Calculated properties

Ni3Cu2 (#166) / TM / density of states within about 0.2 eV of the Fermi level 0.949 states/eV per atom / spin polarisation near the Fermi level -62.03 % / largest spin moment on one atom 0.696 μB
TiNi5Cu2 (#139) / WC (remark: doubtful: the average over energy may be far from the value at the Fermi level itself, and can even change the other way) / density of states within about 0.2 eV of the Fermi level 0.697 states/eV per atom
RuAu5 (#12) / BLYP / density of states within about 0.2 eV of the Fermi level 0.573 states/eV per atom
NbZn2Sn (#123) / WC / density of states within about 0.2 eV of the Fermi level 0.619 states/eV per atom / mean Fermi velocity 4.779 10⁵ m/s
BePb3S3Se (Pmmm) / DFT (r2SCAN) / density of states within about 0.2 eV of the Fermi level 0.086 states/eV per atom
Mg4LaAl3 (P4/mmm), -2% biaxial strain in the (100) plane / revTPSS / density of states within about 0.2 eV of the Fermi level 0.366 states/eV per atom
ZrIr6Al (#123), -1% [001] uniaxial strain / MGGAC / density of states within about 0.2 eV of the Fermi level 0.731 states/eV per atom
TiMoS2Te2 (#187) / vdW-DF-cx / density of states within about 0.2 eV of the Fermi level 0.826 states/eV per atom